Calculated properties

amorphous In-Ga-Zn-O (In:Ga:Zn = 1:3:2), O atom (neighbours Ga at 1.86 Å (which has 4 O), Ga at 2.04 Å (5 O), Zn at 2.14 Å (5 O), In at 2.41 Å (6 O); 2.33 Å from the defect) at an O vacancy (charge +2; the missing O was bonded to 2 Ga and 1 Zn; nearest metals Ga at 2.0 Å, Zn at 2.2 Å, Ga at 2.2 Å, Ga at 2.9 Å and Ga at 2.9 Å), 1 eV broadening, energies calibrated against the measured ZnO peak | LAK with a full core hole on r2SCAN geometries (remark: such values missed their lab check; a learned potential made the glass) | O K-edge absorption onset at a cross section of 0.25 Mb 532.28 eV | spectral centroid Ec of the oxygen K-edge absorption in the range 528 to 548 eV 538.08 eV | energy of the 1st of 2 peaks in the oxygen K-edge X-ray absorption spectrum 534.1 eV | position of the 2nd of 2 oxygen K-edge absorption peaks 538.5 eV
cubic MgO [Fm3̄m], substitutional B on the Mg site neighboring substitutional N on the O site, charge -1, spin 1/2, about Cs symmetry, nucleus: O with 6 Mg at 2.02 to 2.12 Å, 4.02 Å from the atom with the most spin | hybrid DFT (HSE06) (remark: this charge is never the stable one) | ¹⁷O principal hyperfine coupling constant (smallest in magnitude) -6.87 MHz | principal component of A(¹⁷O) with the second-largest magnitude -6.93 MHz | oxygen-17 hyperfine interaction tensor eigenvalue farthest from zero -8.53 MHz | A_iso^core(¹⁷O) 0.24 MHz
Re diffusion along the Σ5 (210)[001] symmetric tilt grain boundary in fcc Rh | DFT-PBEsol (remark: the same calculation in r2SCAN missed its lab check; not relaxed in its magnetic state) | segregation energy, E_seg, with respect to the most stable bulk site in Rh (negative for attraction) -0.07 eV
zinc blende ZnS [F4̄3m], antisite S on the Zn sublattice, net spin moment: 0 μB for charge 0, 1 μB for charge -1 | DD-r2SCAN (remark: a lower electronic state was found; the carrier changes its orbital on the way; one vibration describes it poorly; such barriers missed their lab check, and real ones can be far lower) | electron capture barrier from Marcus theory (initial charge state 0) 0.11 eV | Marcus barrier for hole capture in charge state -1 0.21 eV
hydroxylated anatase TiO₂(001) surface with a terminal OH density of 4.7 nm⁻², reaction O-Ti(OiPr)3* → O-Ti(OH)(OiPr)2* + MeCH=CH2 (alkene elimination; following O-H* + Ti(OiPr)4 → O-Ti(OiPr)3* + iPrOH; the grafted Ti is bonded to one O and one OH of the surface), 1.28 nm² surface cell | HSE06-D3(BJ)//r2SCAN+rVV10 (remark: not checked against measurements; the forward barrier counts from a state in which a bond has already changed) | reaction barrier starting from an intermediate, E_act 2.03 eV | backward barrier from the adsorbed products 1.18 eV
amorphous GaZnO_x (Ga/Zn = 1/2), O atom (bonded to 1 Ga and 3 Zn at 1.87 to 2.19 Å), pristine structure from quench run 3 | DFT (r2SCAN) (remark: such values missed their lab check; a learned potential made the glass; the sign means little, as η is near 1) | C_Q(¹⁷O) 3.05 MHz | asymmetry parameter of the nuclear quadrupole interaction 0.92
monoclinic HfO₂, substitutional Al on the Hf site neighboring a Cu interstitial, charge -1, spin 1/2, about C1 symmetry, nucleus: Al with 5 O at 1.84 to 2.00 Å and 1 Cu at 2.53 Å, part of the defect, 2.53 Å from the atom with the most spin | DD-PBE0 on HSE06 geometries (remark: this charge is never the stable one) | ²⁷Al CQ 6.79 MHz | net unpaired spin inside the atomic Voronoi polyhedron 0.000 electrons
amorphous InZnO_x (In/Zn = 1/2), H atom (neighbours Zn at 1.81 Å (which has 3 O), Zn at 1.83 Å (3 O), Zn at 1.86 Å (3 O); nearest O at 2.71 and 2.74 Å) at an O vacancy holding one H (charge +1; as H on metal; the missing O was bonded to 4 Zn; nearest metals Zn at 1.9 Å, Zn at 1.9 Å, Zn at 2.0 Å, Zn at 2.5 Å and Zn at 3.5 Å) | DFT (r2SCAN) (remark: such values missed their lab check, which had only other elements; a learned potential made the glass) | NQCC C_Q for ²H -0.030 MHz | asymmetry parameter of the nuclear quadrupole interaction 0.54
Mo(111) with subsurface interstitial B, B: 1.9 at./nm², strongest-binding site ≤ 2.15 Å deep | r2SCAN+rVV10 on rescaled rev-vdW-DF2 geometries (remark: the same calculation in rev-vdW-DF2 missed its lab check on pure metals; a host atom moved far off its site) | absorption energy of B relative to BH₃(g) − 3/2 H₂(g) (negative = exothermic) -0.17 eV | energy relative to adsorbed B 1.05 eV
α-Al₂O₃, substitutional C on the Al site neighboring substitutional Ca on the Al site, charge -1, spin 1/2, about C1 symmetry, nucleus: Al with 6 O at 1.83 to 1.97 Å, 2.7 Å from the atom with the most spin | hybrid DFT (HSE06) (remark: the isotropic part lacks core polarization) | aluminum-27 A-tensor principal value closest to zero 29.9 MHz | intermediate-magnitude principal component of A(²⁷Al) 30.4 MHz | largest-magnitude principal value of the ²⁷Al hyperfine tensor 37.2 MHz
dissociation of adsorbed Hf(NH)Br₃ into adsorbed HfNBr₃ and H on the Hf/N-terminated HfN(100) surface | optB88-vdW//rev-vdW-DF2 (remark: this method puts whole depositions too far uphill) | surface reaction energy ΔE, each adsorbate in its own cell 0.23 eV
two-dimensional WS₂ monolayer, one impact of a neutral 25 eV Ar atom, normal incidence, on a line 0.49 Å from S at the top and 1.42 Å from W 1.6 Å below the top, slab at 0 K, depth measured down from the highest host atom, negative above it | r2SCAN molecular dynamics (remark: one trajectory, not a mean) | rise in potential energy 613.9 fs into the simulation 11.94 eV
hexagonal La₂O₃, substitutional Co on the La site, charge -2, spin 1, about C1 symmetry, nucleus: La with 7 O at 2.38 to 2.76 Å, 4.78 Å from the atom with the most spin | hybrid DFT (HSE06) (remark: hardly checked against measurements for such a metal; the isotropic part lacks core polarization) | lanthanum-139 principal hyperfine constant closest to zero 3.86 MHz | intermediate-magnitude principal value of the HFC tensor A(¹³⁹La) 3.93 MHz | ¹³⁹La A-tensor principal component (largest in magnitude) 5.96 MHz
amorphous Ga-Zn oxide (Ga:Zn = 2:1), O atom (neighbours Ga at 1.81 Å (which has 4 O), Ga at 1.84 Å (4 O), Ga at 1.90 Å (5 O)), defect-free, quenched sample 1, 1 eV broadening, energy scale calibrated to ZnO's measured peak | r2SCAN with half a core hole (remark: not checked against measurements; a learned potential made the glass) | oxygen K-edge photoabsorption cross section at peak 1 of 2 0.95 Mb | σ_peak (O K-edge, 2nd of 2 peaks) 1.35 Mb
interstitial O near the interface of Al2SiO5 on GaN(0001), 1.3 Å into the GaN from interface 2, the N face, (000-1), of GaN against Al2SiO5, bonded to 4 Ga at charge +2, bonded to 3 Ga at charge -2 | DFT (r2SCAN) (remark: one site in one model; includes a wider rearrangement of the stack; the defect moves or rebonds away from this site; its depth differs with its charge; the same calculation in HSE06 missed its lab check) | U_eff = E(q+1) + E(q−1) − 2E(q) at q = +1 -0.48 eV
trigonal Ni₂Al₃ [P3̄m1], Zr diffusion by exchange with a vacancy, Ni sublattice, paired with V_Ni, rich limits at the elemental references or the onset of spontaneous vacancy formation, other compounds not considered | RPBE on r2SCAN geometries (remark: the same calculation in r2SCAN missed its lab check; an upper bound; diffusion in real samples may be far faster) | Ni-rich activation energy for diffusion via equilibrium vacancies 3.66 eV | Al-rich activation energy for diffusion via equilibrium vacancies 2.17 eV
an As vacancy near the interface of Al2O3 on In-terminated InAs(001), 8.2 Å into the InAs from interface 2, the lower cation-terminated (001) face of InAs against Al2O3, at a site bonded to 4 In, Fermi level at the VBM of InAs, against grey As | HISS (remark: one site in one model; includes a wider rearrangement of the stack; not checked against measurements) | formation energy, charge state -3 6.98 eV
one C atom on free-standing monolayer 1H-WSe2 with two Se vacancies, one in each face and as close as they can be | HSE06-D3(BJ) on r2SCAN+rVV10 geometries (remark: r2SCAN+rVV10 missed the one such barrier measured; bonds of the sheet break open; partly strain, at r2SCAN+rVV10's lattice constant) | E(TS) − E(sheet) − E(free atom) for passage through the sheet -8.25 eV
alpha-quartz GeO2 [P3121], N on O's site next to Y on Ge's site, charge 0, spin 1, about C1 symmetry, nucleus: N with 1 Ge at 1.87 Å and 1 Y at 2.56 Å, part of the defect and with the most spin | hybrid DFT (HSE06) | isotropic part of the nitrogen-14 hyperfine tensor 16.8 MHz | axial part b of the ¹⁴N hyperfine interaction (A∥ = a_iso + 2b) -22.2 MHz | ¹⁴N quadrupole coupling constant e²qQ/h -3.75 MHz | nuclear quadrupole coupling asymmetry η 0.04 | net unpaired spin inside the atomic Voronoi polyhedron 1.871 electrons | spin-up minus spin-down s occupation in the atom's PAW sphere 0.037 electrons
tetragonal ordered Mg₀.₅Zn₀.₅Se [P4̄m2], substitutional Pb on the Mg site, alloy with ordered site occupancies | DD-RSH-CAM | emission bandwidth at 300 K for electron capture by a center of charge +1 0.37 eV
amorphous InZnO_x (In/Zn = 2/1), In atom (bonded to 6 O; 2.72 Å from the defect) at interstitial H (charge -1; as H on metal; nearest metals Zn at 1.7 Å, In at 1.9 Å, In at 2.7 Å, In at 3.1 Å and In at 3.2 Å) | LAK on r2SCAN geometries (remark: such values missed their lab check, which had only other elements; a learned potential made the glass; usually not the lowest form at this charge) | C_Q (e²qQ/h) of ¹¹⁵In -325 MHz
amorphous In-Ga-Zn-O (In:Ga:Zn = 4:1:1), O atom (bonded to 1 In, 1 Ga and 1 Zn at 1.83 to 2.06 Å), pristine structure from quench run 7 | DFT (r2SCAN) (remark: such values missed their lab check; a learned potential made the glass) | C_Q(¹⁷O) 5.22 MHz | asymmetry parameter of the nuclear quadrupole interaction 0.41
Si-doped GaAlAs₂ (P-4m2, 3.12% of Ga sites substituted, 3.4×10²⁰ cm⁻³), neutral dopants arranged periodically in an ordered alloy, fixed undoped r2SCAN cell, without spin-orbit interaction | DFT (r2SCAN) (remark: the same calculation in HSE06 missed its lab check) | m_opt,∥c (undoped host, RBA, matched electron concentration) 0.337 m_0 | Drude effective mass transverse to the c axis of the dopant-free host with the same number of electrons in rigid bands 0.254 m_0
bilayer of MoSiGeN4 (N-Si-N-Mo-N-Ge-N from the bottom) with its upper layer shifted 1/6 of the cell's long diagonal from AbBcBbA AbBcBbA stacking, sites lettered from the bottom, anions in capitals, AbBcBbA BcCaCcB is at 1/3 | r2SCAN+rVV10 (remark: not checked against measurements) | E_rel vs. AbBcBbA BcCaCcB stacking 41.15 meV per unit cell | interlayer gap Δz between the interfacial atomic planes 3.205 angstrom | electrostatic potential jump from the vacuum below to the vacuum above -1027.7 mV
ordered Hf₀.₅Zr₀.₅O₂ [Pc], substitutional W on the Hf site neighboring substitutional Y on the Zr site, polar orthorhombic phase, Hf and Zr in alternate (001) planes, charge -1, spin 1, about C1 symmetry, nucleus: W with 7 O at 1.96 to 2.28 Å, part of the defect and with the most spin | PBEsol on HSE06 geometries | net unpaired spin inside the atomic Voronoi polyhedron 1.366 electrons
the aqueous cleavage of the Si-Ge bond of Si(GeH3)(OH)F-GeH3 (a cluster model of SiGe) by HF2⁻, 3 further explicit waters, etchant at 1 mol/L, associative path | LC-ωPBE-D3(BJ)/SMD//B3LYP-D4 (remark: this method missed its lab check; the vibrations don't confirm a saddle) | Gibbs free energy of TS2 (Si–Ge bond cleavage) relative to the separated reactants at 25 °C 62.9 kJ mol⁻¹
zinc-blende GaSb [F-43m], Ba on Ga's site | DD-RSH-CAM (remark: this method missed its lab check) | highest thermodynamically stable charge state 1 e | lower end of the stable charge-state range -1 e
amorphous In-Ga-Zn-O (In:Ga:Zn = 1:4:1), O atom (bonded to 1 In and 2 Ga; 2.90 Å from the defect) at an O vacancy (charge +2; the missing O was bonded to 3 Ga; nearest metals Ga at 1.6 Å, Ga at 2.3 Å, Ga at 3.0 Å, Ga at 3.2 Å and Ga at 3.3 Å) | DFT (r2SCAN) (remark: not checked against measurements; a learned potential made the glass; includes a lasting rearrangement of the glass; without the cell's charged background, about 0.2 eV higher per unit of positive charge; with the core hole its sign may differ) | initial-state chemical shift of the O 1s binding energy from its mean in the defect-free film 0.01 eV | initial-state O 1s core-level shift (CLS) from the same atom's binding energy in the pristine structure 0.01 eV
Ta on Si sites of the (131) twin boundary in the C54 polymorph of TiSi₂, 1.37 solutes/nm², a < b < c setting | LAK + Landauer transport (remark: the same calculation in r2SCAN missed its lab check on pure metals' clean boundaries; may not be converged) | RA_doped − RA_clean -0.020 fΩ m² | specific resistance 1.89 fΩ m² | mean electron reflection probability 54.2 % | area-normalized Landauer conductance 0.2874 ×10¹⁵ S/m²
amorphous In-Zn oxide (In:Zn = 5:1), In atom (bonded to 5 O and 1 H; to 6 O without the defect; 2.13 Å from the defect) at an O vacancy with one H 3.4 Å away (charge -1; as H on metal; the missing O was bonded to 3 In and 1 Zn; the metals nearest to the vacant site are In at 1.7 Å, In at 2.0 Å, In at 2.4 Å, In at 2.5 Å and Zn at 3.7 Å) | HSE06 on r2SCAN geometries (remark: such values missed their lab check, which had only other elements; a learned potential made the glass; the structure isn't a minimum in HSE06; it may ionize in a larger cell; metals trap two of the electrons, and in HSE06 such forms are almost never as stable as charge +1) | C_Q (e²qQ/h) of ¹¹⁵In 265 MHz
a-HfO₂/a-In₂O₃ stack, In atom (bonded to 5 O at 2.17 to 2.27 Å and 1 N at 2.20 Å; bonded to the added N; 2.1 Å into the amorphous In2O3 from the interface) at an O vacancy with added N (charge -1; at the interface) in a stack | r2SCAN ΔSCF on HSE06 geometries (remark: atoms' shifts narrowly missed their lab check; one small model of the interface) | In 3d BE shift vs. the same atom without the defect -0.45 eV
bare Si0.5Ge0.5(100), with buckled dimers (p(2×2)), C atom (bonded to 2 C and N) of intact adsorbed aniline, coverage 0.82 per nm² | r2SCAN ΔSCF on r2SCAN+rVV10 geometries (remark: not checked against measurements; one random arrangement of the alloy) | initial-state part of the C 1s shift (relative to C bonded to N and 2 C in gaseous aniline) 1.73 eV